Al3GaO6 (R3, #146) was studied in SevenNet-l3i5 (machine-learned potential), where its E_form equals -2.71 eV atom⁻¹.